Calculated properties

4H-SiC, substitutional Li on the C site (LiC), 4H, C(k) site, q = -1, off-center Li (vacancy-interstitial-like), no phonon-carrier scattering, n_def = 1×10²⁰ cm⁻³, orientational average | HSE06 (partly with r2SCAN force constants) + T-matrix and Boltzmann transport (remark: the same calculation in r2SCAN missed its lab check on dopants that give free carriers; the defect's scattering is probably a little low; from a small supercell, whose images affect the defect strongly) | reduction in lattice thermal conductivity at 300 K: 55 % | increase in thermal resistivity at 300 K: 2.6 m K/kW